First-principles data

Ga6P3As2Sb [Cm], Sn on the As site (site 2 of 2), site fraction 1/6; PET-MAD-S 1.6 (machine-learned potential); substitution energy: 1.83 eV
Ga5P4Sb [Cm], Sn on the Ga site (site 3 of 5), site fraction 1/15; PET-MAD-S 1.6+D3(BJ) (machine-learned potential); substitution energy: 1.09 eV
CdAt3 [C2], Te on the At site (site 1 of 4), site fraction 1/24; DFT-PBEsol; substitution energy: 1.40 eV
inverse Heusler CoFe2Ge, Ni on the Co site, site fraction 1/8; vdW-DF2 (remark: doubtful: it includes the strain energy of another functional's geometry); substitution energy: 0.17 eV
IrGe4 [P3121], Bi on the Ir site, site fraction 1/6; vdW-DF3-opt1 (remark: doubtful: it includes the strain energy of another functional's geometry); substitution energy: 3.32 eV
TiGeO4 [Pmmm], Hf substituting for Ti (site 1 of 2), 1 in 8; DFT-HSE06; substitution energy: -0.50 eV
Al2Pd4Mg3 [P-3m1], Cd on the Pd site (8-fold site), site fraction 1/16; DFT-HSE06 (remark: doubtful); substitution energy: 2.08 eV
Fe2CoPd9 [P4/mmm], Zn substituting for Co, 1 in 4; DFT-PBEsol; substitution energy: -1.65 eV
Zn2AgSc [Fm-3m], La on the Sc site, site fraction 1/8; MACE-MPA-0 (machine-learned potential); substitution energy: 0.39 eV
Sn4S5SeTe2 [Pm], As on the S site (site 5 of 5), site fraction 1/10; optPBE-vdW (remark: doubtful: it includes the strain energy of another functional's geometry); substitution energy: 0.96 eV
PdRh3Y4 [P4/mmm], Pt on the Rh site (site 3 of 3), site fraction 1/12; DFT-PBEsol; substitution energy: -0.70 eV
Au2Ti [I4/mmm], Ge on the Ti site, site fraction 1/9; DFT-r2SCAN; substitution energy: 2.11 eV